1. CuSbSe [Pmn2_1, #31]: the bands' velocities (r2SCAN, with PBEsol's spin-orbit correction) plasma energy in r2SCAN, with any correction for spin-orbit coupling 3.85 eV
2. PaSc3Pd12 [P4/mmm, #123]: the bands' velocities (r2SCAN, with PBEsol's spin-orbit correction) plasma energy in r2SCAN, with any correction for spin-orbit coupling 3.04 eV
3. WAl [P4/nmm, #129]: the bands' velocities (r2SCAN, with PBEsol's spin-orbit correction) plasma energy in r2SCAN, with any correction for spin-orbit coupling 4.38 eV
4. WReCoB2 [Imm2, #44], spin-orbit: if heavy: the bands' velocities (r2SCAN, with PBEsol's spin-orbit correction) plasma energy in r2SCAN, with any correction for spin-orbit coupling 3.39 eV
5. ZrTiIr [Imma, #74]: the bands' velocities (r2SCAN, with PBEsol's spin-orbit correction) plasma energy in r2SCAN, with any correction for spin-orbit coupling 3.30 eV
6. Ti3Ta2C4 [C2/m, #12]: the bands' velocities (r2SCAN, with PBEsol's spin-orbit correction) plasma energy in r2SCAN, with any correction for spin-orbit coupling 2.89 eV
7. Ta4NiGa [I422, #97], spin-orbit: if heavy: the bands' velocities (r2SCAN, with PBEsol's spin-orbit correction) plasma energy in r2SCAN, with any correction for spin-orbit coupling 3.01 eV
8. AgSn2Se3 [Immm, #71]: the bands' velocities (r2SCAN, with PBEsol's spin-orbit correction) plasma energy in r2SCAN, with any correction for spin-orbit coupling 3.78 eV
9. Zr6IrSb2 [P-62m, #189]: the bands' velocities (r2SCAN, with PBEsol's spin-orbit correction) plasma energy in r2SCAN, with any correction for spin-orbit coupling 3.29 eV
10. Nb3W [Fm-3m, #225]: the bands' velocities (r2SCAN, with PBEsol's spin-orbit correction) plasma energy in r2SCAN, with any correction for spin-orbit coupling 8.40 eV
11. Sr2LuPt7P3 [I-4m2]: the bands' velocities (r2SCAN, with PBEsol's spin-orbit correction) plasma energy in r2SCAN, with any correction for spin-orbit coupling 2.30 eV
12. LuPdGa [Pnma, #62]: the bands' velocities (r2SCAN, with PBEsol's spin-orbit correction) plasma energy in r2SCAN, with any correction for spin-orbit coupling 4.37 eV